interstitial hydrogen just below the Si/Ti-terminated (210) surface of TiSi (axes b < c < a, 1.0 H atoms/nm², most stable site 2.15 to 4.3 Å deep) was studied in r²SCAN+rVV10 on rescaled rev-vdW-DF2 geometries (remark: the same calculation in rev-vdW-DF2 missed its lab check on pure metals), where its H solution energy relative to half a gas-phase H2 molecule (negative if exothermic) equals 0.08 eV and its energy relative to adsorbed H equals 0.35 eV. Within rev-vdW-DF2, subsurface interstitial Si under the Rh(110) surface (1.6 Si atoms/nm², most stable site 2.15 to 4.3 Å deep) (remark: this method missed its lab check on pure metals; metastable, as a structure with a displaced host atom lies over 1 eV lower) is found to have an absorption energy (Si taken from solid Si, negative if exothermic) of 1.92 eV and an energy relative to adsorbed Si of 3.88 eV. C absorbed interstitially just under the Al-terminated Al3Ta(110) surface (energetically most favourable site up to 2.15 Å into the slab, at 1.4 C atoms per square nanometre) was studied in RPBE on rescaled rev-vdW-DF2 geometries (remark: the same calculation in rev-vdW-DF2 missed its lab check on pure metals), where its absorption energy E_abs (C from gaseous CH4 minus 2 H2, negative values exothermic) equals 2.37 eV and its energy relative to adsorbed C equals -0.64 eV. Within r²SCAN+rVV10 on rescaled rev-vdW-DF2 geometries, subsurface interstitial F under the Si/Ti-terminated C54-TiSi2(131) surface (axes a < b < c, 1.4 F atoms/nm², most stable site up to 2.15 Å deep) (remark: the same calculation in rev-vdW-DF2 missed its lab check on pure metals; a host atom moved far off its site; metastable, as a structure with a displaced host atom lies lower) is found to have an absorption energy of fluorine with respect to gaseous HF minus half a molecule of H2 (negative values are exothermic) of 0.92 eV and an energy relative to adsorbed F of 3.06 eV.